formula; space group; system; theory; lattice constant a [angstrom]; length of lattice vector c [angstrom]; mean dopant-site bond length (CN = 6) [angstrom]; lattice volume change on a per-atom basis [%]
rhombohedral sodium silver fluoride NaAgF2; R-3m; Hg-on-Na substitution (Hg_Na), site fraction 1/7; r2SCAN meta-GGA; 3.282; 19.98; 2.434; 3.837